Within r2SCAN molecular dynamics, the recoil ejection of SiF from the surface of Si(100)-(2×1), with one Cl on each dimer atom, then modified (Cl replaced by F: 5.1 per nm²) (kick along the outward normal to the group SiF as a whole, which has 3 Si-Si bonds to the surface and whose Si lies 1.93 Å below the highest atom, 1.18 nm² cell at 0 K, one trajectory after a recoil of 8.482 eV) is found to have a magnetic moment summed over the atomic spheres of the SiF at 103.2 fs of 0.15 μB, a magnetic moment summed over the atomic spheres of the SiF at 126.07 fs of 0.19 μB and a magnetic moment summed over the atomic spheres of the SiF at 155.49 fs of 0.27 μB.